Calculated properties

[GGA-PBEsol] tetragonal ordered In0.5Ga0.25Al0.25P (I-4, tetragonal): static k value = 13
[GGA-PBEsol] cubic Ra2ZrSnO6 (Fm-3m, cubic), -1% biaxial strain in the (001) plane: static k value = 23
[GGA-PBEsol] monoclinic ordered Si0.5Ge0.5O2 (Cc, monoclinic), +1.6% biaxial strain in the (001) plane, other dimensions held: static k value = 5
[r2SCAN+D3(BJ)] trigonal SrMg7O8 (P3m1, trigonal): static k value = 6
[r2SCAN+D4] rhombohedral LiAg2BiCl6 (R3, rhombohedral): static k value = 15
[GGA-PBEsol] CaLa2ZrO6 (R3): static k value = 21
[r2SCAN+D4] hexagonal RbLaO2 (P63/mmc, hexagonal): static k value = 17
[r²SCAN] K2GeCl6 (I4/m), +1.5% shear strain between [100] and [001]: static k value = 7
[GGA-PBEsol] tetragonal ordered Sr0.5Ca0.5O (I41/amd, tetragonal): static k value = 24
[r²SCAN] CsRbHBr (R3m): static k value = 7
[r²SCAN] trigonal Th2N2Se (P-3m1, trigonal), -2% uniaxial strain along [1-100]: static k value = 21
[r²SCAN] Na2TeO4 (I-42m): static k value = 4
[r2SCAN+D3(BJ)] monoclinic Ca2VAsO7 (Cm, monoclinic), +1% uniaxial strain along [100]: static k value = 8
[r²SCAN] 2H-ZnSe, -4.5% biaxial strain in the (10-10) plane, other dimensions held: static k value = 8; vs measured: unstrained ZnSe (phase not stated): static permittivity 9.1 (single crystal, low frequency, cubic)
[r²SCAN] RbCsSc2Se4 (P-6m2), on the lattice of RbCsSc2S4: static k value = 12
[r²SCAN] triclinic CaCd2Al2Se6 (P1, triclinic), on the lattice of CaMg2Al2Se6: static k value = 9